{"compound": "gaseous ZrCl2I", "system": "name: dichloroiodozirconium", "method": "r2SCAN-D4//ωB97X-D3(BJ)", "remark": "not checked against measurements; a ground state's spin is unsure", "adiabatic electron affinity [eV]": 1.54}
{"compound": "Sc-doped InGaZnO4 (R3m, 25% of In sites substituted, 3.1×10²¹ cm⁻³)", "system": "non-SOC calculation, crystal with distinct Ga and Zn layers, ordered array of charge-neutral dopants, undoped lattice constants from r2SCAN", "method": "r²SCAN", "remark": "not checked against measurements", "band velocity relative to the undoped band's (corrected for the array's band folding, conduction band, at the level that one electron per dopant would reach)": 0.95, "spectral weight kept by the unfolded band (conduction band, at the level that one electron per dopant would reach) [%]": 93, "share of the band on Sc (conduction band, at the level that one electron per dopant would reach) [%]": 2.9, "share of the band on the replaced atom before doping (conduction band, at the level that one electron per dopant would reach) [%]": 6.0}
{"compound": "amorphous InGaZnO_x (In/Ga/Zn molar ratio 1/1/2)", "system": "O atom (bonded to 2 In and 1 Ga; 2.97 Å from the defect) at an O vacancy holding one H (charge -1; as H on metal; the missing O was bonded to 1 In, 1 Ga and 2 Zn; nearest metals Zn at 1.9 Å, Zn at 1.9 Å, In at 2.5 Å, Ga at 2.9 Å and In at 3.4 Å)", "method": "r²SCAN", "remark": "not checked against measurements; a learned potential made the glass; it may ionize in a larger cell; metals trap two of the electrons, and in HSE06 such forms are almost never as stable as charge +1; includes a lasting rearrangement of the glass; without the cell's charged background, about 0.2 eV higher per unit of positive charge; with the core hole its sign may differ", "initial-state O 1s binding-energy shift (relative to its element's mean in the defect-free film) [eV]": -0.65, "initial-state O 1s binding-energy shift (relative to the same atom without the defect) [eV]": 0.42}
{"compound": "gas-phase reaction Ru(chd)(CO)2 + Si(OH)3(Si(OH)3) → Ru(Si(OH)3)2(chd)(CO)2", "system": "second reactant: a molecular model of an oxygen vacancy, which is an Si-Si bond; surface modeled: silica; chd: 1,3-cyclohexadiene", "method": "ωB97X-D3(BJ)", "Hirshfeld charge on the Ru in the first reactant [e]": 0.30, "Si-Si distance (reacting bond in the second reactant) [Å]": 2.32, "Si-Si Mayer bond order (reacting bond in the second reactant)": 0.88, "Hirshfeld charge on the Si at the reaction site in the second reactant [e]": 0.42}
{"compound": "gas-phase dissociation GaCl2(OtBu)⁻ → GaCl2⁻ + OtBu", "method": "ωB97M-V//ωB97X-D3(BJ)", "remark": "not checked against measurements", "dissociation energy at 0 K [eV]": 2.10}
{"compound": "gas-phase reaction Ca(OEt)2 → Ca(OH)(OEt) + C2H4", "method": "transition-state theory on PBE0-D3(BJ)", "remark": "not checked against measurements", "log10 of the high-pressure rate constant in s⁻¹ (200 °C)": -15.3, "log10 of the high-pressure rate constant in s⁻¹ (300 °C)": -10.3, "log10 of the high-pressure rate constant in s⁻¹ (400 °C)": -6.8}
{"compound": "SiH(NMe2)3 adsorbed on a free monolayer of h-BN", "system": "coverage 0.74 per nm², intact", "method": "RPBE-D3//r2SCAN+rVV10", "remark": "not checked against measurements", "adsorption energy (negative if bound) [eV]": -0.54}
{"compound": "gaseous methylgallium (GaMe)", "system": "Ga atom (bonded to C), isolated molecule", "method": "HSE06 ΔSCF on r2SCAN+rVV10 geometries", "remark": "its lab check passed, but lacked some of these elements", "core-level Ga 2p3/2 binding-energy shift (relative to Ga bonded to 3 C in gaseous GaMe3) [eV]": 1.16}
{"compound": "clean copper (111) surface", "system": "ordered monolayer of the thiol C8H18S (R-SH → RS* + ½ H2, R = octyl), grafting density 5.21 molecules/nm², 2 per simulation cell", "method": "rev-vdW-DF2", "remark": "this kind of calculation missed its lab check; without the metal adatoms that real thiolates bind", "monolayer thickness (from the uncoated surface's top atom to the molecules', not counting H) [Å]": 10.8}
{"compound": "4H-silicon carbide", "system": "Ni in an interstitial position (Ni_i), 4H polytype, charge +2, spin 1, about C3v symmetry, nucleus: C with 4 Si at 1.91 to 1.98 Å and 1 Ni at 2.09 Å, 2.09 Å from the atom with the most spin, mean of 3 alike", "method": "PBEsol on HSE06 geometries", "isotropic ¹³C hyperfine coupling a [MHz]": 14.8, "axial ¹³C hyperfine coupling b (A∥ = a + 2b) [MHz]": 4.41, "net spin on the atom (in its Voronoi cell) [electrons]": 0.070}
{"compound": "aqueous OH⁻ etch step that breaks the Si-O bond of SiF3-OB(OH)3⁻ (borosilicate glass model cluster)", "system": "associative attack at 1 molar etchant, with 3 more water molecules included explicitly", "method": "ωB97M-V/SMD//B3LYP-D4", "remark": "this method missed its lab check; continuum solvation is poor at so high a charge", "Gibbs energy of the third intermediate relative to the separated reactants (adduct, 25 °C) [kJ/mol]": -24.2, "Gibbs energy of the fourth transition state relative to the separated reactants (Si-O breaks, 25 °C) [kJ/mol]": -11.6, "Gibbs energy of the product complex relative to the separated reactants (25 °C) [kJ/mol]": -49.1}
{"compound": "gas-phase reaction Al(CF3)Cl2 → AlCl2 + CF3", "method": "PBE0-D3(BJ)", "Al-C distance to the leaving ligand in the reactant [Å]": 2.014, "total Wiberg-Mayer bond order to the leaving ligand": 0.72, "relaxed force constant of the bond that breaks [N/m]": 210, "Bader charge on the leaving ligand in the reactant [e]": -0.76, "electronic dissociation energy to unrelaxed fragments [kJ/mol]": 322}
{"compound": "a-SiBCN (8 at.% H, Si28B24N54C8H10 supercell)", "system": "reaction Si-C + H2O → Si-OH + H-C of one molecule with one Si-C bond, one representative site, d(Si–C) = 1.81 Å, attacked Si bound to 2 N + 2 C, leaving C to 2 B + 2 Si, ∠Si–C–X = 81°, 104°, 132°", "method": "r2SCAN+rVV10", "remark": "not checked against measurements; the glass is a bond-switching model; this glass's gap and easiest reactions may be those of defects", "energy of the molecule beside the bond before it reacts (relative to the free gas and the empty glass) [eV]": -0.73}
{"compound": "α-cristobalite SiO2(101) surface with a single-silanol density of 4.9 nm⁻²", "system": "reaction O-VOCl2* + H2O → O-VOCl(OH)* + HCl (co-reactant's ligand exchange; following O-H* + VOCl3 → O-VOCl2* + HCl; the grafted V is bonded to one O of the surface), lateral cell area of 1.63 nm²", "method": "HSE06-D3(BJ)//r2SCAN+rVV10", "remark": "r2SCAN+rVV10 missed its lab check on barriers", "activation barrier (from the adsorbed state) [eV]": 0.76, "transition-state energy (relative to the separated reactants) [eV]": 0.08, "reverse barrier (from the adsorbed products) [eV]": 0.38, "overall barrier (largest rise from any state to a later one, desorption included) [eV]": 0.88}
{"compound": "disilicon dinitride oxide", "space_group": "Cmc2_1, orthorhombic", "system": "complex formed by F at the O position and N on the O site (F_O–N_O), charge state 0, Cs symmetry", "method": "PBEsol at r2SCAN's lattice", "mean distance from N to 2 Si neighbours (for the defect's N) [Å]": 1.625, "mean distance from F to 2 Si neighbours (for the defect's F) [Å]": 1.788}
{"compound": "IrH(ad) → Ir(ad) + H(ad) on IrSi(011) (Si termination, b < a < c)", "method": "rev-vdW-DF2", "Ir-H distance in the transition state (breaking bond) [Å]": 3.56, "magnitude of the transition state's imaginary frequency (rigid slab) [cm-1]": 514, "net Bader charge on the adsorbate in the transition state [e]": -1.34, "zero-point correction to the forward barrier [eV]": -0.04}